Computed values

[PET-OMAD-S (machine-learned potential)] Mg2AsI (R3m): wavenumber of the lowest-lying optical phonon at the Brillouin zone centre (negative if imaginary) = 38.99 1/cm